- CdIn2GeAs4 (I-42m): r²SCAN+rVV10 G-modulus 30 GPa, Young's modulus 77 GPa
- Ti4Rh3 (R-3): r²SCAN G-modulus 36 GPa, Young's modulus 102 GPa
- chalcopyrite ZnGeAs2 (I-42d): r²SCAN G-modulus 44 GPa, Young's modulus 109 GPa
- Th(TeO3)2 (P21/c): r²SCAN G-modulus 26 GPa, Young's modulus 66 GPa
- NaZr3N4 (R-3m): r²SCAN G-modulus 102 GPa, Young's modulus 253 GPa
- Ca3IrO6 (P21/c): r²SCAN G-modulus 62 GPa, Young's modulus 160 GPa
- SrAuGa (Pnma): r²SCAN G-modulus 22 GPa, Young's modulus 58 GPa
- Y3PdAl3Ge2 (P-62m): r²SCAN G-modulus 59 GPa, Young's modulus 147 GPa